Calculated properties

Compound  Case  Theory  Remark  Vacuum level shift relative to the unmodified surface, referenced to the electrostatic potential deep in the slab [eV]
hydroxylated monoclinic ZrO₂ (1̄11) surface with 4.5 bridging OH/nm², after uptake of 6.0 HCl/nm²  1.33 nm² slab cell  rev-vdW-DF2//r2SCAN+rVV10  a rebuilt layer, which a real surface needn't reach  1.54